* PbN3Br [Pnma], (010) surface, 8.4 Å film: hybrid DFT (HSE06) electron affinity 2.80 eV